First-principles data

Q: What does B3LYP-D4/C-PCM with no outer waters give for [Bi(C₂H₃O₂)(OH)(H₂O)₄]⁺ in aqueous solution (pentagonal pyramidal, singlet, ligand bound by 1 carboxyl O; ligand, in any protonation state: acetate)?
A: The bond length from Bi to the ligand's carboxyl O is 2.360 Å, the bond length from Bi to hydroxide is 2.120 Å, the shortest bond length from Bi to water is 2.440 Å and the longest bond length from Bi to water is 2.609 Å.